{"compound": "tetragonal BaSm₂PtO₅", "space_group": "P4/mbm", "system": "Pt on the Sm site, in the growth environment that most promotes this defect", "method": "r2SCAN with HSE06 band edges", "remark": "further charges may be stable", "formation energy with Fermi level in mid gap [eV]": 1.78}
{"compound": "rock-salt CdS", "space_group": "Fm-3m", "system": "Ho on Cd's site, in the growth that favours it most", "method": "r2SCAN with HSE06 band edges", "remark": "Its formation energy is below zero at every Fermi level, so either the crystal takes up this defect in bulk, or a competing phase that would limit it isn't listed", "formation energy with Fermi level in mid gap [eV]": -0.93}
{"compound": "tetragonal Mg₂HgCdS₄", "space_group": "I4̄2m", "system": "Mg vacancy, in the growth environment that most promotes this defect", "method": "r2SCAN with HSE06 band edges", "remark": "further charges may be stable", "formation energy with Fermi level in mid gap [eV]": 2.14}
{"compound": "hexagonal Rb₂ThF₆", "space_group": "P6̄2m", "system": "F vacancy, Wyckoff site 3g, x = 0.67, y = 0, z = 0.5, growth conditions minimizing the defect's E_form", "method": "r2SCAN with HSE06 band edges", "remark": "further charges may be stable", "formation energy with Fermi level in mid gap [eV]": -1.90}
{"compound": "monoclinic TiAs₂O₇", "space_group": "C2/c", "system": "Si on the As site, in the growth environment that most promotes this defect", "method": "r2SCAN with HSE06 band edges", "formation energy with Fermi level in mid gap [eV]": 1.07}
{"compound": "orthorhombic Hf₂N₂S", "space_group": "Immm", "system": "Si on the N site, in the growth environment that most promotes this defect", "method": "r2SCAN with HSE06 band edges", "remark": "further charges may be stable", "formation energy with Fermi level in mid gap [eV]": 4.28}
{"compound": "monoclinic CdGeAsP", "space_group": "Cc", "system": "O on the P site, in the growth environment that most promotes this defect", "method": "r2SCAN with HSE06 band edges", "formation energy with Fermi level in mid gap [eV]": 2.12}
{"compound": "Bi12SiO20", "space_group": "I23", "system": "F on O's site, site 8c at 0.2 0.2 0.2, in the growth that favours it most", "method": "r2SCAN with HSE06 band edges", "remark": "further charges may be stable", "formation energy with Fermi level in mid gap [eV]": -0.08}